Within r2SCAN+rVV10, the etch step *AsH2 + *AsH → *As + AsH3(g) (AsH3 forming from AsH2 and a neighbouring AsH; once the site has reacted with 3 HCl) on bare GaAs(110) (1.35 nm² cell) (remark: its k-points omit Γ, so the gap may be too wide; the initial surface may have a lower form) is found to have a slab HOMO energy vs. vacuum before the reaction step of -6.07 eV and an E$_{LUMO}$ − E$_{vac}$ of the slab before reaction of -4.37 eV.
The carbon–aluminum complex ($\mathrm{C_{O}}$–$\mathrm{Al_{Zr}}$) in monoclinic zirconia (space group P2$_{1}$/c) (charge 0, spin 1/2, on the O site with 3 Zr at a mean 2.09 Å, about C1 symmetry, nucleus: Al with 3 O at 1.78 to 1.89 Å and 1 C at 1.95 Å, part of the defect, 1.95 Å from the atom with the most spin) was studied in HSE06 (remark: this charge is never the stable one; the isotropic part lacks core polarization), where its ²⁷Al Fermi contact coupling A$_{iso}$ equals -33.6 MHz and its ²⁷Al anisotropic hyperfine constant b (A∥ = a + 2b) equals 1.88 MHz.
Within HSE06, a technetium dopant on a zinc site in wurtzite zinc monoxide (space group P6<sub>3</sub>mc, no. 186) (charge +3, spin 1, about C3v symmetry, nucleus: O with 4 Zn at 1.93 to 1.99 Å, 3.98 Å from the atom with the most spin, mean of 6 alike) is found to have a Fermi contact hyperfine coupling a$_{iso}$ of ¹⁷O of -1.24 MHz, a uniaxial hyperfine constant b of the oxygen-17 nucleus (A∥ = a + 2b) of -0.38 MHz, a ¹⁷O nuclear quadrupole coupling e²Qq/h of -0.34 MHz, an asymmetry parameter η of 0.87, a net unpaired spin inside the atomic Voronoi polyhedron of 0.003 electrons and a p-projected spin magnetization within the atom's PAW sphere of 0.003 electrons.
Within TASK, a Si dangling bond (backed by three Si, a centre of the Pb family) with added OH near the interface of structural model 3 of the Si(001)/SiO$_{2}$ interface (0.9 Å deep in Si, measured from interface 1) (remark: one site in one model; one charge is only metastable; a lower structure may be missing; the passivant also bonds to other atoms; its rebonding leaves an atom further out short of a bond; its depth differs with its charge; the same calculation in HSE06 missed its lab check) is found to have an ε(+2/+1) − E$_{VBM}$, Si of -0.24 eV.
Within HISS, the vacancy–silicon complex ($\mathrm{Va_{O}}$–$\mathrm{Si_{Hf}}$) in ordered Hf$_{0.5}$Zr$_{0.5}$O$_{2}$ (space group Pc) (on the O sublattice with 2 Hf and 1 Zr neighbours, average bond length 2.11 Å, total magnetization 0 μB for q = +2 and 1 μB for q = +1) (remark: one charge is never the lowest (negative U)) is found to have a ΔQ (+2/+1) of 3.75 amu^½ Å and a ΔR$_{max}$ between charge states +2 and +1 of 0.30 Å.
a single aluminum vacancy near the interface of fully strained Al$_{0.25}$Ga$_{0.75}$N on (0001)-oriented GaN (3.5 Å into the Al$_{0.25}$Ga$_{0.75}$N from interface 2, the N-face (000$\bar{1}$) of GaN against Al$_{0.25}$Ga$_{0.75}$N, site bonded to 4 N) was studied in r2SCAN (remark: one site in one model; the defect moves or rebonds away from this site; a broken-symmetry spin state; the same calculation in HSE06 missed its lab check), where its Hubbard U of the defect level, U_eff, with q = +2 as the middle charge state equals -0.35 eV and its Hubbard U of the defect level, U_eff, with q = +1 as the middle charge state equals 0.03 eV.
Within ωB97M-V//ωB97X-D3(BJ), the gas-phase oxygen transfer Pt(CH3)2(CO)2 + N2O → PtO(CH3)2(CO)2 + N2 (remark: this method missed its lab check on transition metals' reaction enthalpies; a species has a lower, rearranged form) is found to have an enthalpy of reaction at 298 K of 64.8 kJ mol⁻¹, a Gibbs free energy of reaction at 100 °C and 1 bar of 62.9 kJ mol⁻¹, a Gibbs free energy of reaction at 200 °C and 1 bar of 62.2 kJ mol⁻¹, a Gibbs free energy of reaction at 300 °C and 1 bar of 61.3 kJ mol⁻¹ and a Gibbs free energy of reaction at 400 °C and 1 bar of 60.3 kJ mol⁻¹.
H at an interstitial site in amorphous In-Ga-Zn oxide (In:Ga:Zn = 3:1:2 at. ratio) (structure 3, 168 atoms per cell) was studied in HISS + transition-state theory with r2SCAN prefactors (remark: a learned potential made the glass; the activation energy is too high, to judge by measurements; corrected for the glass's own relaxation), where its log10 of the diffusion pre-exponential factor D$_{0}$ in cm²/s, charge state +1, 100 to 400 °C equals -0.7.
Within PBEsol on r2SCAN+rVV10 geometries, a freestanding Hf$_{0.5}$Zr$_{0.5}$O$_{2}$ membrane with (111) faces and 6 cation layers, derived from the polar oIII polymorph (Pca2_1) (polar axis c, Hf and Zr in alternating planes, 1×2 cell, with 2 OH⁻ on the positive face and 2 H⁺ on the negative face, doped with 2 Y for Hf and 1 O vacancy per 91 Å² cell, dopants in the outermost cation layer at the negative face) (remark: the same calculation in r2SCAN+rVV10 missed its lab check; includes a lasting rearrangement of the host) is found to have an energy of segregation from the film centre (negative if exothermic) of -1.234 eV per Y.
Within r2SCAN, the substitutional-interstitial Mn-O pair (Mn on the Al site) in ruthenium aluminide (space group Pm$\bar{3}$m) (CsCl-structured host, 108-site supercell, separation 4.50 Å, disjoint first-neighbour shells, local environment of O: 2 Al, 3 Ru) is found to have an excess relaxation volume of the pair over the two separated defects combined of -0.1 Å^3, a largest displacement among the host lattice atoms of 0.32 Å, a net Bader charge of manganese of 0.71 e, a nearest Mn–Ru separation of 2.55 Å, an offset Δr(Mn) from the lattice site of 0.02 Å and a net Bader charge of oxygen of -1.42 e.
Within r2SCAN+rVV10//rev-vdW-DF2, dissociation of adsorbed cyclo[C(CH$_{3}$)(SiI)CHCHCHCH] into adsorbed cyclo[C(CH$_{3}$)(Si)CHCHCHCH] and adsorbed I on the Si-terminated ZrSi$_{2}$(021) slab (axis convention c < a < b) (remark: not checked against measurements) is found to have an energy of reaction with all species adsorbed separately of -1.03 eV.
Within harmonic transition-state theory on r2SCAN+rVV10//rev-vdW-DF2, the formation of NO* and N* from N$_{2}$O* on the Ir(111) slab with EtCp preadsorbed at a surface density of 1.9 nm⁻² (supercell area of 1.61 nm²) (remark: the same calculation in rev-vdW-DF2 missed its lab check on clean surfaces' barriers) is found to have a log10 of the rate constant of the forward reaction in s⁻¹ at 200 °C of 5.9, a log10 of the rate constant of the forward reaction in s⁻¹ at 300 °C of 7.2, a log10 of the rate constant of the forward reaction in s⁻¹ at 400 °C of 8.2 and a common logarithm of the reaction probability per surface collision from the gas phase at 300 °C, layer blocking not included of -0.4.
Within rev-vdW-DF2, the band of the O-H stretch of OH bonded to two Al (the higher in wavenumber of 2 such; 2 modes per cell) at the reacting site before the step O-H* + Ru(EtCp)2 → O-Ru(EtCp)* + EtCpH on OH-terminated α-Al$_{2}$O$_{3}$(0001) with 15.3 bridging OH nm⁻² (1.4 nm² surface cell) (remark: not checked against measurements) is found to have an IR intensity per cell with the field normal to the surface of 20 km/mol.
Within HISS, the tantalum–nitrogen complex ($\mathrm{Ta_{Hf}}$–$\mathrm{N_{O}}$) in monoclinic hafnium oxide (space group P2$_{1}$/c) (3-coordinate O site, mean O–Hf bond length 2.08 Å, spin-only moments 1 μB (charge +3) and 0 μB (charge +2), charge +2 in a higher-lying local minimum) (remark: one charge is never the lowest (negative U); the pair isn't bound at some charges) is found to have a ΔQ (+3/+2) of 2.95 amu^½ Å and a ΔR$_{max}$ between charge states +3 and +2 of 0.15 Å.
An O atom (bonded to 3 In; 2.80 Å from the defect) at an O vacancy with one H 2.7 Å away (charge -1; as H on metal; the missing O was bonded to 4 In; the metals nearest to the vacant site are In at 1.9 Å, In at 2.3 Å, In at 2.6 Å, In at 2.7 Å and In at 2.8 Å) in In-Ga-Zn oxide (amorphous, 3:1:1 metal atomic ratio) was studied in r2SCAN (remark: such values missed their lab check; a learned potential made the glass; it may ionize in a larger cell; metals trap two of the electrons, and in HSE06 such forms are almost never as stable as charge +1), where its ¹⁷O QCC (C_Q) equals 5.64 MHz and its electric field gradient asymmetry parameter equals 0.15.
Within HSE06 ΔSCF on r2SCAN geometries, a Ga atom (neighbours O at 1.81, 1.83, 1.84 and 1.89 Å; nearest metal In at 2.97 Å; 2.3 Å from the defect) at an O vacancy (charge +2; the missing O was bonded to 1 In and 2 Ga; nearest metals Ga at 2.2 Å, Ga at 2.3 Å, In at 2.5 Å, Ga at 2.8 Å and Ga at 3.6 Å) in a-InGaO (In:Ga = 1:1) (remark: not checked against measurements; a learned potential made the glass; without the cell's charged background, about 0.2 eV higher per unit of positive charge) is found to have a Ga 2p binding energy relative to the average for gallium in the defect-free film of 0.81 eV.